## C2H5* + O* -> CH3CH* + OH* on Ru (10-11)
rev-vdW-DF2 results
remark: this method missed its lab check
reaction barrier referenced to the separately adsorbed reactants: 1.22 eV

## N2H4* + F* → NH2NH* + HF* over Mo(110) at an F precoverage of 7.1 per nm², 1.12 nm² surface supercell
rev-vdW-DF2 results
remark: this method missed its lab check on clean surfaces' barriers; the layer rearranges into a higher form than its reference, and a lower one may exist
reaction barrier referenced to the separately adsorbed reactants: 0.77 eV
change in transition-state energy from the clean surface, with both energies relative to the gas: 0.20 eV